SrAuO2 (space group C2/m), -1.5% uniaxial strain along [010], other dimensions held by WC => ΔE vs. the undeformed cell 1.980 meV/atom, σ (uniaxial, tension positive) -2.840 GPa
Al₃LaPd₄ (space group C2/m), -2% biaxial strain in the (0001) plane by PET-OMat-S (machine-learned potential) => ΔE vs. the undeformed cell 9.085 meV/atom, mean in-plane normal stress in the tension-positive convention -4.139 GPa
Nb3VO10 (space group P1), -1.6% biaxial strain in the (001) plane by r²SCAN => ΔE vs. the undeformed cell 4.859 meV/atom, mean in-plane normal stress in the tension-positive convention -3.934 GPa
GeSSe₃Sn (space group P2₁/m), +4.5% biaxial strain in the (100) plane by rev-vdW-DF2 (remark: doubtful: it relaxed to a cell whose proportions differ from the given one's by over 8%) => ΔE vs. the undeformed cell 28.90 meV/atom, mean in-plane normal stress in the tension-positive convention 3.855 GPa
Gd₂Mn₂O₇ (space group C2/m), -2.4% uniaxial strain along [100] by PET-OMat-S (machine-learned potential) => ΔE vs. the undeformed cell 2.382 meV/atom, σ (uniaxial, tension positive) -2.039 GPa
Ba2PtCu (space group R3m), -2.25% biaxial strain in the (0001) plane, other dimensions held by PET-OMat-S (machine-learned potential) => ΔE vs. the undeformed cell 9.020 meV/atom, mean in-plane normal stress in the tension-positive convention -1.757 GPa
AuNa₃Te₂ (space group I4₁32), +3.6% uniaxial strain along [111] by MACE-MPA-0 (machine-learned potential) => ΔE vs. the undeformed cell 3.247 meV/atom, σ (uniaxial, tension positive) 0.885 GPa
Ag₃PSe₄ (space group Pmn2₁), +3% biaxial strain in the (001) plane, other dimensions held by r²SCAN => ΔE vs. the undeformed cell 12.99 meV/atom, mean in-plane normal stress in the tension-positive convention 2.679 GPa
VPd5 (space group Cmmm), -2.4% biaxial strain in the (100) plane, other dimensions held by MEAM (force field) => ΔE vs. the undeformed cell 25.95 meV/atom, mean in-plane normal stress in the tension-positive convention -12.73 GPa
Mg7Sn (space group Fm-3m), +3% biaxial strain in the (001) plane, other dimensions held by PET-MAD-S 1.6 (machine-learned potential) => ΔE vs. the undeformed cell 11.38 meV/atom, mean in-plane normal stress in the tension-positive convention 2.538 GPa
Sc2Hg3Sb4 (space group P-43m), +2.4% uniaxial strain along [110] by GGA-PBEsol => ΔE vs. the undeformed cell 1.514 meV/atom, σ (uniaxial, tension positive) 0.677 GPa
O₂Si (space group P2₁2₁2₁), +2% biaxial strain in the (010) plane by BKS (force field) => ΔE vs. the undeformed cell 1.648 meV/atom, mean in-plane normal stress in the tension-positive convention 0.950 GPa
BBi₂Ni₆ (space group Fm3̄m), -0.5% uniaxial strain along [110] by PET-OMAD-S (machine-learned potential) => ΔE vs. the undeformed cell -0.161 meV/atom, σ (uniaxial, tension positive) -0.002 GPa
BaNi₂Zn₃ (space group Cmcm), +2.25% shear strain between [001] and [010] by PET-OMat-S (machine-learned potential) => ΔE vs. the undeformed cell 1.232 meV/atom, shear stress τ 0.962 GPa
AlAs₃In₃N (space group P3m1), +2.4% biaxial strain in the (0001) plane, other dimensions held by r²SCAN+SOC => ΔE vs. the undeformed cell 13.15 meV/atom, mean in-plane normal stress in the tension-positive convention 3.531 GPa
Y2WMoSi2C (space group Cm), +1% uniaxial strain along [001] by PET-OMAD-S (machine-learned potential) => ΔE vs. the undeformed cell 0.646 meV/atom, σ (uniaxial, tension positive) 1.200 GPa